Q: What does optB86b-vdW give for tetragonal MoHf2Te2 in I4/mmm?
A: The theoretical band gap of a free layer is 0.00 eV.